compound & system & method & remark & reaction energy (to the separated products) [eV] & desorption energy of the gaseous product [eV] \\
\hline
Pt(111) with 8.4 F per nm² on its terrace & etch step *PtF4 + *F → PtF5(g) (the Pt is an adatom, and takes F from the terrace), 1.07 nm² cell & rev-vdW-DF2//r²SCAN+rVV10 & not checked against measurements; its electronic state is in doubt; the open-shell product is less sure & 2.77 & 2.58 \\